First-principles data

crystal  space group  system  functional  deformation potential constant for holes [eV]
Ge2SeS  P-1  -  strained cells' levels (r²SCAN, without spin-orbit coupling)  1.7
trigonal AlSiCN  P3m1, No. 156  -  strained cells' levels (r²SCAN, without spin-orbit coupling)  5.3
tetragonal MgIn2SnAs4  I-42m, No. 121  -  strained cells' levels (r²SCAN, without spin-orbit coupling)  1.4
monoclinic RbBi4Se7  C2/m, No. 12  -  strained cells' levels (r²SCAN, without spin-orbit coupling)  1.6
SrCuScTe3  Cmcm  -  strained cells' levels (r²SCAN, without spin-orbit coupling)  1.9
tetragonal CaBeSi2As4  I-4, No. 82  -  strained cells' levels (r²SCAN, without spin-orbit coupling)  0.9
monoclinic Cd2ZnTe3  Cc, No. 9  -  strained cells' levels (r²SCAN, without spin-orbit coupling)  2.1
cubic antiperovskite Sr3BiN  -  -  strained cells' levels (r²SCAN, without spin-orbit coupling)  2.6
tetragonal Rb2MgSiTe4  I-42m, No. 121  -  strained cells' levels (r²SCAN, without spin-orbit coupling)  1.0
tetragonal KPb  I4_1/acd, No. 142  -  strained cells' levels (r²SCAN, without spin-orbit coupling)  0.4
cubic AcAs  Fm-3m, No. 225  -  strained cells' levels (r²SCAN, without spin-orbit coupling)  2.8
wurtzite cadmium(II) sulfide  P6_3mc, No. 186  temperature: 900, bands: hse06, carriers: holes, doping: 19  strained cells' levels (r²SCAN, without spin-orbit coupling)  1.6
Ag2ZnGeTe4  I-4  temperature: 600, bands: hse06, carriers: holes, doping: 19  strained cells' levels (r²SCAN, without spin-orbit coupling)  2.9
monoclinic Sr3Ga2As4  C2/c, No. 15  -  strained cells' levels (r²SCAN, without spin-orbit coupling)  1.5
tetragonal Au4SiO4  P4_2/n, No. 86  -  strained cells' levels (r²SCAN, without spin-orbit coupling)  2.8
MgAl2GeN4  Pmn21  temperature: 300, bands: hse06, carriers: holes, doping: 19  strained cells' levels (r²SCAN, without spin-orbit coupling)  4.0